{"formula": "Mg3O7Zn4", "sg": "C2/m, No. 12", "case": "neutral zinc vacancy (V_Zn) (site 2 of 2), periodic cell with 28 atoms", "xc": "MS0", "net μ_spin per cell [μ_B]": 2, "largest local magnetic moment (spin contribution) [μ_B]": 0.278}
{"formula": "Al6C3N2", "sg": "R-3m, No. 166", "case": "substitutional niobium on the aluminum site (Nb_Al) (next to 1 N), site fraction 1/24", "xc": "r2SCAN+D3(BJ)", "remark": "doubtful: the moment doesn't fit the electron count, so bands are partly filled on this k-mesh", "net μ_spin per cell [μ_B]": 1.882, "largest local magnetic moment (spin contribution) [μ_B]": 0.654}
{"formula": "Ba2CrNbO6", "sg": "Fm-3m", "case": "Sc substituting for Cr, 1 in 4", "xc": "rVV10", "remark": "not the ground state", "net μ_spin per cell [μ_B]": 9, "largest local magnetic moment (spin contribution) [μ_B]": 2.654}
{"formula": "Sn6SiO8", "sg": "F-43m, No. 216", "case": "rhenium on the tin site, 8.33% Re", "xc": "DFT-PBEsol", "net μ_spin per cell [μ_B]": 0.998, "largest local magnetic moment (spin contribution) [μ_B]": 0.794}
{"formula": "wolframite-type GaO4Ta", "case": "substitutional sodium on the gallium site (Na_Ga), site fraction 1/4", "xc": "DFT-PBEsol", "net μ_spin per cell [μ_B]": 2, "largest local magnetic moment (spin contribution) [μ_B]": 0.245}
{"formula": "wolframite-type MoNiO4", "case": "substitutional niobium on the nickel site (Nb_Ni), site fraction 1/4", "xc": "r2SCAN+rVV10", "remark": "not the ground state; doubtful", "net μ_spin per cell [μ_B]": 3, "largest local magnetic moment (spin contribution) [μ_B]": 1.580}
{"formula": "tetragonal GeO2", "case": "substitutional vanadium on the germanium site, site fraction 1/8", "xc": "DFT-r2SCAN", "net μ_spin per cell [μ_B]": 1, "largest local magnetic moment (spin contribution) [μ_B]": 0.873}
{"formula": "Cs2H6InNa", "sg": "Fm-3m, No. 225", "case": "neutral indium vacancy (V_In), periodic cell with 40 atoms", "xc": "DFT-PBEsol", "remark": "doubtful: the moment doesn't fit the electron count, so bands are partly filled on this k-mesh", "net μ_spin per cell [μ_B]": 0.676, "largest local magnetic moment (spin contribution) [μ_B]": 0.108}
{"formula": "FeIn8La2", "sg": "P4/mmm, No. 123", "case": "substitutional potassium on the lanthanum site (K_La), site fraction 1/8", "xc": "HISS", "remark": "not the ground state; doubtful", "net μ_spin per cell [μ_B]": 11.65}
{"formula": "beta-O4SiSr2", "sg": "P2_1/c, No. 14", "case": "substitutional rhenium on the strontium site (Re_Sr) (17-fold site), site fraction 1/16", "xc": "DFT-PBEsol", "net μ_spin per cell [μ_B]": 3}
{"formula": "InNTi3", "sg": "Pm-3m, No. 221", "case": "substitutional bismuth on the indium site (Bi_In), site fraction 1/8", "xc": "DFT-PBEsol", "remark": "doubtful: the moment doesn't fit the electron count, so bands are partly filled on this k-mesh", "net μ_spin per cell [μ_B]": 0.577, "largest local magnetic moment (spin contribution) [μ_B]": 0.038}
{"formula": "cubic CaSiO3 perovskite", "sg": "Pm-3m", "case": "V substituting for Si, 1 in 8", "xc": "DFT-r2SCAN", "net μ_spin per cell [μ_B]": 1, "largest local magnetic moment (spin contribution) [μ_B]": 0.874}
{"formula": "Rb2MnHgCl6", "sg": "I4/mmm", "case": "Br substituting for Cl, 1 in 18", "xc": "DFT-r2SCAN", "remark": "not the ground state", "net μ_spin per cell [μ_B]": 15, "largest local magnetic moment (spin contribution) [μ_B]": 4.496}
{"formula": "Al4As7In4P", "sg": "R3m, No. 160", "case": "neutral aluminum vacancy (V_Al) (site 3 of 4), periodic cell with 48 atoms", "xc": "DFT (LDA)", "remark": "doubtful: the moment doesn't fit the electron count, so bands are partly filled on this k-mesh", "net μ_spin per cell [μ_B]": 0.505, "largest local magnetic moment (spin contribution) [μ_B]": 0.086}
{"formula": "B-Ta2O5", "sg": "C2/c", "case": "Mo substituting for Ta, 25% Mo", "xc": "DFT-r2SCAN", "net μ_spin per cell [μ_B]": 1, "largest local magnetic moment (spin contribution) [μ_B]": 0.803}
{"formula": "Cl2Cs", "sg": "I4/mmm, No. 139", "case": "neutral chlorine vacancy (V_Cl) (6-fold site), periodic cell with 30 atoms", "xc": "DFT-PBEsol", "net μ_spin per cell [μ_B]": 1, "largest local magnetic moment (spin contribution) [μ_B]": 0.508}
{"formula": "GeIn2O7Si", "sg": "Cm, No. 8", "case": "substitutional lead on the indium site (Pb_In), site fraction 1/6", "xc": "DFT-r2SCAN", "net μ_spin per cell [μ_B]": 1, "largest local magnetic moment (spin contribution) [μ_B]": 0.196}
{"formula": "Al3In3P5Sb", "sg": "Cm, No. 8", "case": "neutral phosphorus vacancy (V_P) (site 1 of 5), periodic cell with 36 atoms", "xc": "DFT-r2SCAN", "remark": "doubtful", "net μ_spin per cell [μ_B]": 0.500, "largest local magnetic moment (spin contribution) [μ_B]": 0.064}
{"formula": "Al4In3N7", "sg": "Imm2, No. 44", "case": "substitutional carbon on the nitrogen site (C_N) (next to 3 Al and 1 In), site fraction 1/14", "xc": "SOGGA11-X", "net μ_spin per cell [μ_B]": 1}
{"formula": "cubic perovskite Cl3MnTl", "sg": "Pm-3m, No. 221", "case": "neutral lithium interstitial (Li_i), periodic cell with 30 atoms", "xc": "DFT (LDA)", "remark": "doubtful", "net μ_spin per cell [μ_B]": 0.374, "largest local magnetic moment (spin contribution) [μ_B]": 4.383}
{"formula": "AgRh3Sb4Sr2", "sg": "P-4m2, No. 115", "case": "substitutional ruthenium on the rhodium site (Ru_Rh) (4-fold site), x_Ru = 16.7%", "xc": "DFT-HSE06", "remark": "doubtful", "net μ_spin per cell [μ_B]": 1.396}
{"formula": "Sn2OFBr", "sg": "C2/m", "case": "In substituting for Sn, 1 in 12", "xc": "DFT-PBEsol", "net μ_spin per cell [μ_B]": 1, "largest local magnetic moment (spin contribution) [μ_B]": 0.218}
{"formula": "Ru2Cl5I", "sg": "Amm2", "case": "Mn substituting for Ru, 1 in 8", "xc": "DFT-HSE06", "remark": "doubtful", "net μ_spin per cell [μ_B]": 3}
{"formula": "AlMgNO", "sg": "Pca2_1, No. 29", "case": "substitutional copper on the magnesium site (Cu_Mg), site fraction 1/8", "xc": "DFT-PBEsol", "net μ_spin per cell [μ_B]": 1, "largest local magnetic moment (spin contribution) [μ_B]": 0.474}
{"formula": "BaF6KV", "sg": "P3m1, No. 156", "case": "neutral copper interstitial (Cu_i), periodic cell with 27 atoms", "xc": "DFT (LDA)", "net μ_spin per cell [μ_B]": 7, "largest local magnetic moment (spin contribution) [μ_B]": 1.754}
{"formula": "α-O5V2", "sg": "Pmmn, No. 59", "case": "substitutional scandium on the vanadium site (Sc_V), site fraction 1/8", "xc": "r2SCAN+D3(BJ)-ATM", "net μ_spin per cell [μ_B]": 2, "largest local magnetic moment (spin contribution) [μ_B]": 1.492}
{"formula": "KRhTe2", "sg": "R3m, No. 160", "case": "substitutional tin on the rhodium site (Sn_Rh), site fraction 1/7", "xc": "MS0", "net μ_spin per cell [μ_B]": 0.998, "largest local magnetic moment (spin contribution) [μ_B]": 0.127}
{"formula": "half-Heusler RuSbV", "case": "substitutional iridium on the ruthenium site (Ir_Ru), site fraction 1/8", "xc": "SCAN+rVV10", "remark": "doubtful: the moment doesn't fit the electron count, so bands are partly filled on this k-mesh", "net μ_spin per cell [μ_B]": 0.777, "largest local magnetic moment (spin contribution) [μ_B]": 0.161}
{"formula": "ilmenite NiO3Ti", "case": "substitutional iron on the titanium site (Fe_Ti), site fraction 1/8", "xc": "r2SCAN+rVV10", "remark": "not the ground state", "net μ_spin per cell [μ_B]": 20, "largest local magnetic moment (spin contribution) [μ_B]": 3.626}
{"formula": "zinc-blende SiGe", "sg": "F-43m", "case": "V substituting for Si, 1 in 27", "xc": "DFT-r2SCAN", "remark": "doubtful: the moment doesn't fit the electron count, so bands are partly filled on this k-mesh", "net μ_spin per cell [μ_B]": 1.75, "largest local magnetic moment (spin contribution) [μ_B]": 1.812}
{"formula": "B-Nb2O5", "sg": "C2/c", "case": "Li substituting for Nb, 1 in 8", "xc": "DFT-PBEsol", "net μ_spin per cell [μ_B]": 4, "largest local magnetic moment (spin contribution) [μ_B]": 1.164}
{"formula": "Al2As3Ga", "sg": "Cmc2_1, No. 36", "case": "neutral gallium vacancy (V_Ga), periodic cell with 72 atoms", "xc": "BEEF-vdW", "remark": "doubtful: the moment doesn't fit the electron count, so bands are partly filled on this k-mesh", "net μ_spin per cell [μ_B]": 1.749, "largest local magnetic moment (spin contribution) [μ_B]": 0.247}